Calculated properties

When Al3BN2P2 (P3m1) is calculated with HISS (remark: doubtful), the calculated bandgap is 0.5 eV. When TiPd2 (I4/mmm) (-3% uniaxial strain along [001]) is calculated with PBEsol, the frequency of the lowest Γ-point optical mode (negative values denote imaginary frequencies) is 147.6 cm^-1. We ran r²SCAN on Sr6As3ICl2 (C2/m) (remark: doubtful) and found that its me* is 0.45 mₑ. We ran MGGAC on Ca3SbBrCl2 (P4/mmm) and found that its me* is 0.44 mₑ.